DFT results

Experiment gives bulk PbSnS2 (Pnma) an optical gap of 1.05 eV. At the evGW0@PBEsol level, a sheet of PbSnS2 (P21/c) (2 layers) shows a calculated band gap of 1.91 eV.